DFT results

When tetragonal CaCuIn3 (space group I4mm) is calculated with DFT (r2SCAN), the electron occupation of the 3d subshell per copper atom is 9.8, the DOS-weighted average of E − EF over occupied Cu 3d states is -3.18 eV, the electron occupation of the 5s subshell per indium atom is 1.2, the DOS-weighted average of E − EF over occupied In 5s states is -5.53 eV, the electron occupation of the 5p subshell per indium atom is 2.4 and the DOS-weighted average of E − EF over occupied In 5p states is -2.85 eV.

We ran DFT (r2SCAN) on tetragonal HfCoSi (space group P4/nmm) and found that its electron occupation of the 5d subshell per hafnium atom is 3.2, its DOS-weighted average of E − EF over occupied Hf 5d states is -2.45 eV, its electron occupation of the 3d subshell per cobalt atom is 8.0, its DOS-weighted average of E − EF over occupied Co 3d states is -2.14 eV, its electron occupation of the 3p subshell per silicon atom is 3.1 and its DOS-weighted average of E − EF over occupied Si 3p states is -3.69 eV.

We ran r²SCAN+U on monoclinic Mn2O3F (space group C2) and found that its electron occupation of the 3d subshell per manganese atom is 4.8, its DOS-weighted average of E − EF over occupied Mn 3d states is -4.50 eV, its electron occupation of the 2p subshell per oxygen atom is 5.0, its DOS-weighted average of E − EF over occupied O 2p states is -3.74 eV, its electron occupation of the 2p subshell per fluorine atom is 5.6 and its DOS-weighted average of E − EF over occupied F 2p states is -5.59 eV.

We ran r²SCAN+rVV10 on monoclinic RbCuCl4 (space group C2/c) and found that its electron occupation of the 4p subshell per rubidium atom is 6.0, its occupied Rb 4p band center relative to the valence band maximum is -8.53 eV, its electron occupation of the 3d subshell per copper atom is 9.2, its occupied Cu 3d band center relative to the valence band maximum is -2.75 eV, its electron occupation of the 3p subshell per chlorine atom is 5.5 and its occupied Cl 3p band center relative to the valence band maximum is -1.63 eV.

When tetragonal NbBO4 (space group I-4) is calculated with DFT (r2SCAN), the electron occupation of the 4d subshell per niobium atom is 2.7, the occupied Nb 4d band center relative to the valence band maximum is -3.48 eV, the electron occupation of the 2p subshell per boron atom is 0.9, the occupied B 2p band center relative to the valence band maximum is -5.13 eV, the electron occupation of the 2p subshell per oxygen atom is 4.8 and the occupied O 2p band center relative to the valence band maximum is -2.45 eV.

We ran DFT (r2SCAN) on triclinic CaMg7Si8O24 (space group P1) and found that its electron occupation of the 3p subshell per silicon atom is 0.9, its occupied Si 3p band center relative to the valence band maximum is -4.34 eV, its electron occupation of the 2p subshell per oxygen atom is 5.3 and its occupied O 2p band center relative to the valence band maximum is -2.53 eV.

We ran DFT (r2SCAN) on tetragonal YAgGe2 (space group P4/mmm) and found that its electron occupation of the 4p subshell per germanium atom is 2.7 and its DOS-weighted average of E − EF over occupied Ge 4p states is -2.87 eV.

We ran DFT (r2SCAN) on Ti2FeNiRh2Al2 (space group P-4m2) and found that its electron occupation of the 4d subshell per rhodium atom is 8.4, its DOS-weighted average of E − EF over occupied Rh 4d states is -3.58 eV, its electron occupation of the 3p subshell per aluminum atom is 2.5 and its DOS-weighted average of E − EF over occupied Al 3p states is -3.65 eV.